Simulation summary

Task: estimate the SevenNet-0 (machine-learned potential) result for Bi1 O8 Sb1 Sr1 Zr1 (space group Cm, no. 8).
Answer: Hill shear modulus 52.39 GPa, VRH Young's modulus 137.3 GPa, Poisson's ratio (Hill) 0.311, longitudinal sound speed in the polycrystalline material 5.601 km s⁻¹, aggregate shear-wave velocity VS 2.936 km s⁻¹ and elastic-constant Debye temperature TD 400.8 K

Q: What does EAM (force field) give for Ag1 Cu4 Pt2 (space group R3m, no. 160)?
A: The Hill shear modulus is 39.72 GPa, the VRH Young's modulus is 108.9 GPa, the elastic constant C11 is 226.6 GPa, the elastic constant C12 is 125.0 GPa, the elastic constant C13 is 91.51 GPa and the elastic constant C33 is 206.5 GPa.

Task: estimate the PET-OMat-S (machine-learned potential) result for Al3 Nb2 Ru1 (space group P6₃/mmc, no. 194).
Answer: Hill shear modulus 91.21 GPa, VRH Young's modulus 228.7 GPa, elastic constant C11 268.6 GPa, elastic constant C12 83.49 GPa, elastic constant C13 108.9 GPa and elastic constant C33 252.5 GPa

Q: What does r2SCAN meta-GGA give for ordered Mg₀.₅Cd₀.₅O (space group P4/mmm, no. 123)?
A: The Hill shear modulus is 75.92 GPa, the VRH Young's modulus is 195.9 GPa, the elastic constant C11 is 263.2 GPa, the elastic constant C12 is 96.96 GPa and the elastic constant C13 is 108.2 GPa.

Q: What does PET-OMat-S (machine-learned potential) give for As2 Co6 Sr1 (space group P4/mmm, no. 123)?
A: The Hill shear modulus is 31.25 GPa, the VRH Young's modulus is 83.96 GPa, the elastic constant C11 is 162.5 GPa, the elastic constant C12 is 19.23 GPa, the elastic constant C13 is 85.47 GPa and the elastic constant C33 is 97.80 GPa.

Q: What does PET-OMat-S (machine-learned potential) give for Ag3 Co1 (space group Pm3̄m, no. 221)?
A: The Hill shear modulus is 25.62 GPa, the VRH Young's modulus is 70.50 GPa, the elastic constant C11 is 112.8 GPa, the elastic constant C12 is 85.67 GPa, the elastic constant C44 is 39.21 GPa and the Poisson's ratio (Hill) is 0.376.

Task: estimate the PET-MAD-S 1.6 (machine-learned potential) result for Cu1 In1 Sn1 (space group F4̄3m, no. 216).
Answer: Hill shear modulus 22.73 GPa, VRH Young's modulus 60.95 GPa, elastic constant C11 102.3 GPa, elastic constant C12 44.45 GPa, elastic constant C44 19.34 GPa and Poisson's ratio (Hill) 0.341

Q: What does DFT (PBEsol) give for cubic antiperovskite Sr₃SiO?
A: The Hill shear modulus is 41.21 GPa, the VRH Young's modulus is 98.05 GPa, the elastic constant C11 is 111.2 GPa, the elastic constant C12 is 23.40 GPa, the elastic constant C44 is 39.51 GPa and the Poisson's ratio (Hill) is 0.190.

Q: What does DFT (PBEsol) give for F6 Hg1 Pt1 (space group R3̄, no. 148) (cell parameters taken from NiHgF₆)?
A: The Hill shear modulus is 14.44 GPa, the VRH Young's modulus is 40.60 GPa, the elastic constant C11 is 97.38 GPa, the elastic constant C12 is 63.50 GPa and the elastic constant C13 is 63.63 GPa.

Task: estimate the DFT (PBEsol) result for Mo4 Nb3 Ta2 (space group P3̄m1, no. 164).
Answer: Hill shear modulus 83.82 GPa, VRH Young's modulus 224.4 GPa, elastic constant C11 330.9 GPa, elastic constant C12 179.7 GPa, elastic constant C13 182.6 GPa and elastic constant C33 337.5 GPa

Task: estimate the MACE-MPA-0 (machine-learned potential) result for orthorhombic CaZrO3 (space group Pnma).
Answer: Hill shear modulus 79.01 GPa, VRH Young's modulus 200.9 GPa, Poisson's ratio (Hill) 0.272, longitudinal sound speed in the polycrystalline material 7.519 km s⁻¹, aggregate shear-wave velocity VS 4.210 km s⁻¹ and elastic-constant Debye temperature TD 588.0 K
In experiments on CaZrO3 (Pnma), the Young's modulus is 180 GPa (ceramic).

Q: What does MACE-MPA-0 (machine-learned potential) give for Pb3 S2 Se4 Zn3 (space group Cm, no. 8)?
A: The Hill shear modulus is 5.71 GPa, the VRH Young's modulus is 16.10 GPa, the Poisson's ratio (Hill) is 0.409, the longitudinal sound speed in the polycrystalline material is 2.567 km s⁻¹, the aggregate shear-wave velocity VS is 1.007 km s⁻¹ and the elastic-constant Debye temperature TD is 110.1 K.

Q: What does MACE-MPA-0 (machine-learned potential) give for Ga4SnSb2Se (space group I-42m)?
A: The Hill shear modulus is 20.08 GPa, the VRH Young's modulus is 52.49 GPa, the elastic constant C11 is 63.11 GPa, the elastic constant C12 is 37.72 GPa, the elastic constant C13 is 35.91 GPa and the elastic constant C33 is 62.34 GPa.

Task: estimate the PET-OMat-S (machine-learned potential) result for Fe4Al3 (space group I4/mmm).
Answer: Hill shear modulus 63.38 GPa, VRH Young's modulus 161.4 GPa, elastic constant C11 152.9 GPa, elastic constant C12 93.13 GPa, elastic constant C13 104.6 GPa and elastic constant C33 160.0 GPa

Task: estimate the MACE-MPA-0 (machine-learned potential) result for Co1 Ir1 Zr2 (space group R3̄m, no. 166).
Answer: Hill shear modulus 39.31 GPa, VRH Young's modulus 109.0 GPa, maximum zone-centre phonon frequency ω_max of the modelled cell 193.4 cm⁻¹, Poisson's ratio (Hill) 0.386, longitudinal sound speed in the polycrystalline material 4.527 km s⁻¹ and aggregate shear-wave velocity VS 1.954 km s⁻¹

Task: estimate the PET-OMat-S (machine-learned potential) result for Li4 S6 Si1 Sn1 (space group Cm, no. 8).
Answer: Hill shear modulus 15.69 GPa, VRH Young's modulus 40.80 GPa, Poisson's ratio (Hill) 0.300, longitudinal sound speed in the polycrystalline material 4.777 km s⁻¹, aggregate shear-wave velocity VS 2.551 km s⁻¹ and elastic-constant Debye temperature TD 307.2 K

Q: What does PET-OMAD-S (machine-learned potential) give for Pb2 Ta1 (space group Fddd, no. 70)?
A: The Hill shear modulus is 46.35 GPa, the VRH Young's modulus is 119.4 GPa, the Poisson's ratio (Hill) is 0.288, the longitudinal sound speed in the polycrystalline material is 3.333 km s⁻¹, the aggregate shear-wave velocity VS is 1.820 km s⁻¹ and the elastic-constant Debye temperature TD is 210.8 K.

Q: What does LDA+SOC give for Bi2 Ca2 Cs1 K1 (space group P4mm, no. 99)?
A: The Hill shear modulus is 8.12 GPa, the VRH Young's modulus is 21.37 GPa, the elastic constant C11 is 36.96 GPa, the elastic constant C12 is 6.78 GPa and the elastic constant C13 is 14.17 GPa.

Task: estimate the PET-OMat-S (machine-learned potential) result for SrFeCr2O8 (space group P-3m1).
Answer: Hill shear modulus 24.33 GPa, VRH Young's modulus 64.17 GPa, elastic constant C11 105.7 GPa, elastic constant C12 50.85 GPa, elastic constant C13 37.38 GPa and elastic constant C33 78.35 GPa

Q: What does PET-OMat-S (machine-learned potential) give for Ag2 Co8 Ni1 (space group C2/m, no. 12)?
A: The Hill shear modulus is 66.14 GPa, the VRH Young's modulus is 174.6 GPa, the Poisson's ratio (Hill) is 0.320, the longitudinal sound speed in the polycrystalline material is 5.189 km s⁻¹, the aggregate shear-wave velocity VS is 2.669 km s⁻¹ and the elastic-constant Debye temperature TD is 387.3 K.

Q: What does DFT (PBEsol) give for Ta1 Ti4 W5 (space group P4/mmm, no. 123) (remark: doubtful)?
A: The Hill shear modulus is 50.40 GPa, the VRH Young's modulus is 140.2 GPa, the Poisson's ratio (Hill) is 0.391, the longitudinal sound speed in the polycrystalline material is 4.537 km s⁻¹, the aggregate shear-wave velocity VS is 1.922 km s⁻¹ and the elastic-constant Debye temperature TD is 258.2 K.

Q: What does DFT (PBEsol) give for Cs1 O4 Os1 Rb1 (space group I4̄, no. 82)?
A: The Hill shear modulus is 3.31 GPa, the VRH Young's modulus is 9.27 GPa, the elastic constant C11 is 26.60 GPa, the elastic constant C12 is 12.37 GPa and the elastic constant C13 is 11.14 GPa.

Task: estimate the MACE-MPA-0 (machine-learned potential) result for FeZn6 (space group Fm-3m).
Answer: Hill shear modulus 39.54 GPa, VRH Young's modulus 103.4 GPa, elastic constant C11 120.4 GPa, elastic constant C12 74.49 GPa, elastic constant C44 56.87 GPa and Poisson's ratio (Hill) 0.308

Task: estimate the DFT (PBEsol) result for O3 Si1 Zn1 (space group R3c, no. 161).
Answer: Hill shear modulus 146.0 GPa, VRH Young's modulus 366.5 GPa, elastic constant C11 512.4 GPa, elastic constant C12 191.6 GPa, elastic constant C13 124.4 GPa and elastic constant C33 381.9 GPa